With ωB97M-V//ωB97X-D3(BJ), we obtain for gaseous SeS⁺ (cation of: selenium monosulfide) a GS spin multiplicity of 2.
With ωB97M-V//ωB97X-D3(BJ), we obtain for gaseous Mo(CH2SiH2CH2SiH2N(CH3)2)(N(CH3)2)3 a GS spin multiplicity of 1.
Calculations on gaseous Ru(dmpd)⁺ (cation of: (2,4-dimethylpentadienyl)ruthenium) with ωB97M-V//ωB97X-D3(BJ) yield a GS spin multiplicity of 1.
Calculations on gaseous RuClBr2 (name: dibromochlororuthenium) with ωB97M-V//ωB97X-D3(BJ) yield a GS spin multiplicity of 4.
Calculations on gaseous CoCl3 with ωB97M-V//PBE0-D3(BJ) yield a multiplicity of the most stable spin state of 5.
Calculations on gaseous Ir(EtCp) (name: (ethylcyclopentadienyl)iridium) with ωB97M-V//ωB97X-D3(BJ) yield a GS spin multiplicity of 3.
With ωB97M-V//ωB97X-D3(BJ), we obtain for gaseous MoCpBr2 (name: dibromo(cyclopentadienyl)molybdenum) a GS spin multiplicity of 4.
Calculations on gaseous PtCl2(CO)⁺ (cation of: carbonyldichloroplatinum) with ωB97M-V//ωB97X-D3(BJ) yield a GS spin multiplicity of 2.
With ωB97M-V//ωB97X-D3(BJ), we obtain for gaseous PtBr⁻ (anion of: platinum monobromide) a GS spin multiplicity of 1.
With ωB97M-V//ωB97X-V, we obtain for gaseous Ru(C6H6) a GS spin multiplicity of 3.
With ωB97M-V//ωB97X-D3(BJ), we obtain for gaseous Ta(NtBu)Br2⁻ (anion of: dibromo(tert-butylimido)tantalum) (remark: a ground state's spin is unsure; spin-contaminated) a GS spin multiplicity of 1.
With ωB97M-V//ωB97X-D3(BJ), we obtain for gaseous Al(OH2)⁻ (rearranged, anion of: aquaaluminium) a GS spin multiplicity of 1.
With ωB97M-V//ωB97X-D3(BJ), we obtain for gaseous MoCl3(NCMe)⁻ (anion of: (acetonitrile)trichloromolybdenum) a GS spin multiplicity of 5.
Calculations on gaseous ZrS (name: zirconium monosulfide) with ωB97M-V//ωB97X-D3(BJ) (remark: a ground state's spin is unsure; spin-contaminated) yield a GS spin multiplicity of 1.
With ωB97M-V//ωB97X-D3(BJ), we obtain for gaseous VCl3(OEt)⁺ (cation of: trichloro(ethoxo)vanadium) a GS spin multiplicity of 1.
Calculations on gaseous AsS⁻ (anion of: arsenic monosulfide) with ωB97M-V//ωB97X-D3(BJ) yield a GS spin multiplicity of 3.
With ωB97M-V//ωB97X-D3(BJ), we obtain for gaseous BO2⁻ (anion of: boron dioxide) a GS spin multiplicity of 1.
Calculations on gaseous Ir(O)H (name: hydridooxoiridium) with ωB97M-V//ωB97X-D3(BJ) yield a GS spin multiplicity of 3.
Calculations on gaseous CuCl(OH)⁺ (cation of: chloro(hydroxo)copper) with ωB97M-V//ωB97X-D3(BJ) (remark: a ground state's spin is unsure) yield a GS spin multiplicity of 3.
With ωB97M-V//ωB97X-D3(BJ), we obtain for gaseous ReOF3⁻ (anion of: trifluorooxorhenium) a GS spin multiplicity of 2.
With ωB97M-V//ωB97X-D3(BJ), we obtain for gaseous IrI(CO)2 (name: dicarbonyliodoiridium) a GS spin multiplicity of 1.
With ωB97M-V//PBE0-D3(BJ), we obtain for gaseous MoCl2(OH)3 a multiplicity of the most stable spin state of 2.
Calculations on gaseous FeCp(SiH3)(CO)2 with ωB97M-V//PBE0-D3(BJ) yield a multiplicity of the most stable spin state of 1.
With ωB97M-V//ωB97X-D3(BJ), we obtain for gaseous Cu(NH2)2⁻ (anion of: diamidocopper) a GS spin multiplicity of 1.